In-Ga-Zn oxide (amorphous, 1:2:1 metal atomic ratio), Ga atom (bonded to 4 O at 1.84 to 1.90 Å), defect-free, quenched sample 3 | HSE06 on r2SCAN geometries (remark: such values missed their lab check; a learned potential made the glass) | quadrupole interaction constant C_Q of the ⁷¹Ga nucleus: 19.1 MHz
bare C54-phase TiSi2(001), HfCl4 adsorbed on a full inhibitor layer of bis(dimethylamino)dimethylsilane (bound by SiMe2(NMe2)2 → SiC4H12N* + C2H6N*; 1.3 per nm²), less one molecule per cell,, 1.57 nm² cell | optB88-vdW//r2SCAN+rVV10 (remark: not checked against measurements; includes a rearrangement of the surface; its electronic state is in doubt; the slab has a lower form) | adsorption energy for molecular (undissociated) adsorption, negative if favourable: -3.74 eV
gaseous SbH, name: antimony monohydride | ωB97X-D3(BJ) | d(Sb–H): 1.707 Å
gaseous n-C3F7OCF=CF2, name: perfluoro(propyl vinyl ether) | ωB97M-V//ωB97X-D3(BJ) | cation relaxation energy (E_relaxed − E_neutral geometry): -1.02 eV
a free-standing (001) film of 6 cation layers cut from tetragonal (P42/nmc) HfO2, indexed on a 3.6 × 3.6 × 5.2 Å cell, with 1 × (O replaced by NH) on each face per 25 Å² cell | HSE06 on r2SCAN+rVV10 geometries (remark: not checked against measurements) | parent bulk phase energy with the monoclinic (P21/c) bulk set to zero: 154.7 meV per cation
freestanding (101)-oriented Hf0.5Zr0.5O2 thin film 8 cation layers thick, cut from the ferroelectric orthorhombic Pca2_1 phase, polar axis c, Hf and Zr in alternate planes, with 2 × (F⁻ added on the positive face and O replaced by F on the negative face) per 37 Å² cell | r2SCAN+rVV10 (remark: not checked against measurements; it may have no barrier to the lower form; only metastable) | polar displacement at the film center normalized to the bulk value (along the bulk polar direction): 182 % | size of the in-plane polar shift between the cation and anion sublattices in the middle of the film: 0.365 Å | polar displacement of cations relative to anions at the film center, toward the positive surface: 0.381 Å
two H sitting in one O vacancy of amorphous In-Ga-Zn oxide having In:Ga:Zn = 2:3:1, Fermi level at the conduction band minimum, against ½O2 and ½H2 | HISS (remark: a learned potential made the glass; not checked against measurements) | SD of E_form over sites (charge state +2): 0.56 eV | SD of E_form over sites (charge state 0): 0.45 eV
cubic AsGa, nearest-neighbor O_As–B_Ga pair, charge +1 | r²SCAN (remark: such values missed their lab check; one k-point can split like atoms by about 0.3 eV) | initial-state EB(defective) − EB(pristine) for As 3d, averaged over 2 atoms 5.0 Å from the defect center: 0.40 eV
a-SiO2 with a surface OH coverage of 4.1 per nm², tetraisopropoxohafnium adsorbed on a full inhibitor layer of (dimethylamino)trimethylsilane (bound by SiMe3(NMe2) + H* → SiC3H9* + C2H7N; 2.8 per nm²), 1.45 nm² cell | ωB97M-V//r2SCAN+rVV10 (remark: not checked against measurements; one patch of a glass that a learned potential made; the slab has a lower form) | adsorption energy for molecular (undissociated) adsorption, negative if favourable: -0.94 eV
2×1-reconstructed clean Si(001), reaction Si2H6(g) → Si2H5* + H* (dissociative adsorption) at neighbouring atoms of two dimers in one row (bare Ge and bare Ge), 2.36 nm² cell | transition-state theory on HSE06-D3(BJ)//r2SCAN+rVV10 (remark: r2SCAN+rVV10 missed its lab check on barriers; a state with two lone dangling bonds may have a lower, spin-polarized form) | log10 k (s⁻¹) for barrier crossing from the adsorbed state, 800 °C: 9.2 | log10 k (s⁻¹) for barrier crossing from the adsorbed state, 1000 °C: 9.6
pristine (100) surface of TiN, reaction [C5H7O2]* + Ru(chd)(CO)3 → [C5H7O2]Ru(chd)(CO)2* + CO (Ru(chd)(CO)3 = tricarbonyl(1,3-cyclohexadiene)ruthenium) at a full inhibitor layer of acetylacetone (enol) (bound by Hacac → C5H7O2* + ½ H2; 3.4 per nm²), less one molecule per cell,, 1.78 nm² cell | r2SCAN+rVV10 (remark: not checked against measurements; from a constrained structure, not a true saddle; its electronic state is in doubt) | reaction barrier from the adsorbed state: 2.45 eV
peroxide defect formed by hole self-trapping (charge state +2) in a-InGaZnO4, on atoms within a few Å of an O site at the top of the valence band, originally bonded to Zn at 1.95 Å, Ga at 1.95 Å, Zn at 2.00 Å, In at 2.17 Å, Fermi level at the conduction band minimum, against the perfect film | r²SCAN (remark: a learned potential made the glass; not checked against measurements, and a related check on crystals missed; one site in one model; the holes would rather be in the valence band) | formation energy at charge +2: 3.29 eV